First-principles data

Task: estimate the TASK result for hexagonal MgB2 (remark: not checked against measurements).
Answer: product of bulk resistivity and electron mean free path for current along a, with constant mean free path 8.66 ×10⁻¹⁶ Ω m², ρλ along the c axis at constant λ 12.2 ×10⁻¹⁶ Ω m² and direction-averaged ρ₀λ product (constant mean free path approximation) 9.59 ×10⁻¹⁶ Ω m²

Q: What does r2SCAN + spin-orbit coupling give for CaRhSn2 (space group Cmcm) (r2SCAN structure, axes a < c < b)?
A: The product of bulk resistivity and electron mean free path for current along a, with constant mean free path is 15.2 ×10⁻¹⁶ Ω m², the ρλ along the b axis at constant λ is 25.2 ×10⁻¹⁶ Ω m², the ρλ along the c axis at constant λ is 20.0 ×10⁻¹⁶ Ω m² and the ρλ product (constant mean free path, from the direction-averaged conductivity) is 19.3 ×10⁻¹⁶ Ω m².

Task: estimate the RPBE result for fcc Ir (space group Fm-3m) (remark: not checked against measurements).
Answer: resistivity–mean free path product, constant-λ approximation 3.77 ×10⁻¹⁶ Ω m²

Task: estimate the r2SCAN result for Ta2Be (space group I4/mcm) (r2SCAN structure).
Answer: product of bulk resistivity and electron mean free path for current along a, with constant mean free path 13.9 ×10⁻¹⁶ Ω m², ρλ along the c axis at constant λ 9.16 ×10⁻¹⁶ Ω m² and ρλ product (constant mean free path, from the direction-averaged conductivity) 11.8 ×10⁻¹⁶ Ω m²

Task: estimate the r2SCAN + spin-orbit coupling result for Ga (space group Cmcm) (remark: not checked against measurements; the lattice has imaginary phonons at 295 K in one or more functionals).
Answer: product of bulk resistivity and electron mean free path for current along a, with constant mean free path 8.39 ×10⁻¹⁶ Ω m², ρλ along the b axis at constant λ 8.16 ×10⁻¹⁶ Ω m², ρλ along the c axis at constant λ 5.65 ×10⁻¹⁶ Ω m² and direction-averaged ρ₀λ product (constant mean free path approximation) 7.16 ×10⁻¹⁶ Ω m²

Q: What does LAK give for Hf2Ga (space group I4/mcm) (r2SCAN structure)?
A: The product of bulk resistivity and electron mean free path for current along a, with constant mean free path is 15.9 ×10⁻¹⁶ Ω m², the ρλ along the c axis at constant λ is 8.07 ×10⁻¹⁶ Ω m² and the ρλ product (constant mean free path, from the direction-averaged conductivity) is 12.0 ×10⁻¹⁶ Ω m².

Q: What does r2SCAN + spin-orbit coupling give for Ti3AuH3 (space group Pm-3n) (r2SCAN structure)?
A: The resistivity–mean free path product, constant-λ approximation is 17.5 ×10⁻¹⁶ Ω m².

Task: estimate the r2SCAN + spin-orbit coupling result for AgBiO3 (space group R-3) (r2SCAN structure) (remark: its Fermi surface is small, so slight doping could change this greatly).
Answer: product of bulk resistivity and electron mean free path for current along a, with constant mean free path 202 ×10⁻¹⁶ Ω m², ρλ along the c axis at constant λ 172 ×10⁻¹⁶ Ω m² and ρλ product (constant mean free path, from the direction-averaged conductivity) 191 ×10⁻¹⁶ Ω m²

Q: What does r2SCAN give for Heusler Pd2HfAl (space group Fm-3m) (r2SCAN structure) (remark: the lattice has imaginary phonons at 295 K in one or more functionals)?
A: The resistivity–mean free path product, constant-λ approximation is 11.1 ×10⁻¹⁶ Ω m².

Q: What does HSE06 give for Ca3Pd2 (space group R-3) (r2SCAN structure)?
A: The product of bulk resistivity and electron mean free path for current along a, with constant mean free path is 31.1 ×10⁻¹⁶ Ω m², the ρλ along the c axis at constant λ is 24.6 ×10⁻¹⁶ Ω m² and the ρλ product (constant mean free path, from the direction-averaged conductivity) is 28.6 ×10⁻¹⁶ Ω m².

Q: What does LAK give for Na2AuSn3 (space group P6_3/mmc) (r2SCAN structure)?
A: The product of bulk resistivity and electron mean free path for current along a, with constant mean free path is 77.5 ×10⁻¹⁶ Ω m², the ρλ along the c axis at constant λ is 89.8 ×10⁻¹⁶ Ω m² and the ρλ product (constant mean free path, from the direction-averaged conductivity) is 81.2 ×10⁻¹⁶ Ω m².

Task: estimate the HSE06 result for SrAg2 (space group Imma) (r2SCAN structure, axes a < b < c).
Answer: product of bulk resistivity and electron mean free path for current along a, with constant mean free path 15.3 ×10⁻¹⁶ Ω m², ρλ along the b axis at constant λ 22.1 ×10⁻¹⁶ Ω m², ρλ along the c axis at constant λ 18.1 ×10⁻¹⁶ Ω m² and ρλ product (constant mean free path, from the direction-averaged conductivity) 18.1 ×10⁻¹⁶ Ω m²

Task: estimate the TASK result for MgAu2Ga (space group P63/mmc) (remark: not checked against measurements).
Answer: product of bulk resistivity and electron mean free path for current along a, with constant mean free path 11.4 ×10⁻¹⁶ Ω m², ρλ along the c axis at constant λ 26.0 ×10⁻¹⁶ Ω m² and direction-averaged ρ₀λ product (constant mean free path approximation) 14.1 ×10⁻¹⁶ Ω m²

Task: estimate the LAK result for TaBe12 (space group I4/mmm) (r2SCAN structure).
Answer: product of bulk resistivity and electron mean free path for current along a, with constant mean free path 20.0 ×10⁻¹⁶ Ω m², ρλ along the c axis at constant λ 10.8 ×10⁻¹⁶ Ω m² and ρλ product (constant mean free path, from the direction-averaged conductivity) 15.6 ×10⁻¹⁶ Ω m²

Q: What does r2SCAN + spin-orbit coupling give for Bi2PdO4 (space group I4cm) (r2SCAN structure) (remark: it has a gap, or nearly one, in some functional, so may be no metal)?
A: The product of bulk resistivity and electron mean free path for current along a, with constant mean free path is 77.5 ×10⁻¹⁶ Ω m², the ρλ along the c axis at constant λ is 63.3 ×10⁻¹⁶ Ω m² and the ρλ product (constant mean free path, from the direction-averaged conductivity) is 72.1 ×10⁻¹⁶ Ω m².

Task: estimate the LAK result for AlB2 (space group P6/mmm) (remark: not checked against measurements).
Answer: product of bulk resistivity and electron mean free path for current along a, with constant mean free path 11.2 ×10⁻¹⁶ Ω m², ρλ along the c axis at constant λ 6.67 ×10⁻¹⁶ Ω m² and direction-averaged ρ₀λ product (constant mean free path approximation) 9.13 ×10⁻¹⁶ Ω m²

Task: estimate the PBEsol result for PtSn4 (space group Ccce) (r2SCAN structure, axes c < a < b).
Answer: product of bulk resistivity and electron mean free path for current along a, with constant mean free path 23.0 ×10⁻¹⁶ Ω m², ρλ along the b axis at constant λ 23.7 ×10⁻¹⁶ Ω m², ρλ along the c axis at constant λ 20.7 ×10⁻¹⁶ Ω m² and ρλ product (constant mean free path, from the direction-averaged conductivity) 22.4 ×10⁻¹⁶ Ω m²

Task: estimate the r2SCAN + spin-orbit coupling result for parkerite-type Pd3Bi2Se2 (r2SCAN structure, axes c < b < a).
Answer: ρλ product (constant mean free path, from the direction-averaged conductivity) 29.6 ×10⁻¹⁶ Ω m²

Task: estimate the r2SCAN result for Ca3Al2Ge2 (space group Immm) (r2SCAN structure, axes a < b < c).
Answer: product of bulk resistivity and electron mean free path for current along a, with constant mean free path 23.2 ×10⁻¹⁶ Ω m², ρλ along the b axis at constant λ 31.1 ×10⁻¹⁶ Ω m², ρλ along the c axis at constant λ 295 ×10⁻¹⁶ Ω m² and ρλ product (constant mean free path, from the direction-averaged conductivity) 38.1 ×10⁻¹⁶ Ω m²

Task: estimate the r2SCAN + spin-orbit coupling result for Zr4NiP (space group P4/mcc) (r2SCAN structure).
Answer: product of bulk resistivity and electron mean free path for current along a, with constant mean free path 20.3 ×10⁻¹⁶ Ω m², ρλ along the c axis at constant λ 15.6 ×10⁻¹⁶ Ω m² and ρλ product (constant mean free path, from the direction-averaged conductivity) 18.4 ×10⁻¹⁶ Ω m²

Q: What does LAK give for Zr2Al3 (space group Fdd2) (r2SCAN structure, axes c < a < b)?
A: The product of bulk resistivity and electron mean free path for current along a, with constant mean free path is 22.1 ×10⁻¹⁶ Ω m², the ρλ along the b axis at constant λ is 27.7 ×10⁻¹⁶ Ω m², the ρλ along the c axis at constant λ is 14.0 ×10⁻¹⁶ Ω m² and the ρλ product (constant mean free path, from the direction-averaged conductivity) is 19.7 ×10⁻¹⁶ Ω m².

Q: What does r2SCAN give for ScRh3Si7 (space group R-3c) (r2SCAN structure)?
A: The product of bulk resistivity and electron mean free path for current along a, with constant mean free path is 51.2 ×10⁻¹⁶ Ω m², the ρλ along the c axis at constant λ is 129 ×10⁻¹⁶ Ω m² and the ρλ product (constant mean free path, from the direction-averaged conductivity) is 64.0 ×10⁻¹⁶ Ω m².

Q: What does r2SCAN + spin-orbit coupling give for ScAg2In (space group Fm-3m) (r2SCAN structure)?
A: The resistivity–mean free path product, constant-λ approximation is 15.6 ×10⁻¹⁶ Ω m².

Task: estimate the r2SCAN + spin-orbit coupling result for Pt2In3 (space group P-3m1) (r2SCAN structure).
Answer: product of bulk resistivity and electron mean free path for current along a, with constant mean free path 16.1 ×10⁻¹⁶ Ω m², ρλ along the c axis at constant λ 31.9 ×10⁻¹⁶ Ω m² and ρλ product (constant mean free path, from the direction-averaged conductivity) 19.3 ×10⁻¹⁶ Ω m²

Task: estimate the r2SCAN result for Pd5ZnSe (space group P4/mmm) (r2SCAN structure).
Answer: product of bulk resistivity and electron mean free path for current along a, with constant mean free path 34.5 ×10⁻¹⁶ Ω m², ρλ along the c axis at constant λ 21.8 ×10⁻¹⁶ Ω m² and ρλ product (constant mean free path, from the direction-averaged conductivity) 28.9 ×10⁻¹⁶ Ω m²

Task: estimate the LAK result for ScAu4 (space group I4/m) (r2SCAN structure).
Answer: product of bulk resistivity and electron mean free path for current along a, with constant mean free path 16.4 ×10⁻¹⁶ Ω m², ρλ along the c axis at constant λ 16.7 ×10⁻¹⁶ Ω m² and ρλ product (constant mean free path, from the direction-averaged conductivity) 16.5 ×10⁻¹⁶ Ω m²

Q: What does r2SCAN + spin-orbit coupling give for Sc2Ru12P7 (space group P-6) (r2SCAN structure)?
A: The product of bulk resistivity and electron mean free path for current along a, with constant mean free path is 53.8 ×10⁻¹⁶ Ω m², the ρλ along the c axis at constant λ is 14.0 ×10⁻¹⁶ Ω m² and the ρλ product (constant mean free path, from the direction-averaged conductivity) is 27.7 ×10⁻¹⁶ Ω m².

Task: estimate the PBEsol result for Mg2Ir5GaB2 (space group P4/mbm) (r2SCAN structure).
Answer: product of bulk resistivity and electron mean free path for current along a, with constant mean free path 21.0 ×10⁻¹⁶ Ω m², ρλ along the c axis at constant λ 10.7 ×10⁻¹⁶ Ω m² and ρλ product (constant mean free path, from the direction-averaged conductivity) 15.9 ×10⁻¹⁶ Ω m²

Task: estimate the PBEsol result for stumpflite (PtSb) (r2SCAN structure).
Answer: product of bulk resistivity and electron mean free path for current along a, with constant mean free path 10.2 ×10⁻¹⁶ Ω m², ρλ along the c axis at constant λ 10.9 ×10⁻¹⁶ Ω m² and ρλ product (constant mean free path, from the direction-averaged conductivity) 10.4 ×10⁻¹⁶ Ω m²

Q: What does HSE06 give for TaRuSi (space group Ima2) (r2SCAN structure, axes c < a < b)?
A: The product of bulk resistivity and electron mean free path for current along a, with constant mean free path is 13.6 ×10⁻¹⁶ Ω m², the ρλ along the b axis at constant λ is 66.2 ×10⁻¹⁶ Ω m², the ρλ along the c axis at constant λ is 59.8 ×10⁻¹⁶ Ω m² and the ρλ product (constant mean free path, from the direction-averaged conductivity) is 28.4 ×10⁻¹⁶ Ω m².

Task: estimate the r2SCAN result for SrCu2Ge2 (space group I4/mmm) (r2SCAN structure).
Answer: product of bulk resistivity and electron mean free path for current along a, with constant mean free path 14.8 ×10⁻¹⁶ Ω m², ρλ along the c axis at constant λ 10.5 ×10⁻¹⁶ Ω m² and ρλ product (constant mean free path, from the direction-averaged conductivity) 13.0 ×10⁻¹⁶ Ω m²

Q: What does r2SCAN + spin-orbit coupling give for YAl2Si2 (space group P-3m1) (r2SCAN structure)?
A: The product of bulk resistivity and electron mean free path for current along a, with constant mean free path is 12.5 ×10⁻¹⁶ Ω m², the ρλ along the c axis at constant λ is 104 ×10⁻¹⁶ Ω m² and the ρλ product (constant mean free path, from the direction-averaged conductivity) is 17.6 ×10⁻¹⁶ Ω m².